Simulation summary

r2SCAN+rVV10 gives the reaction Sb2(g) → Sb2* (adsorption of a growth species) on bare AlAs(110) (1.36 nm² supercell) (remark: not checked against measurements) an E$_{ads}$ (negative = bound) of -1.98 eV.
RPBE-D3(0) on r2SCAN+rVV10 geometries gives one H2O molecule on free-standing graphene with a trivacancy (remark: r2SCAN+rVV10 missed its lab check on the few such cases measured; the molecule can also react with the sheet) an adsorption energy at the physisorption minimum (negative for binding) of -0.159 eV.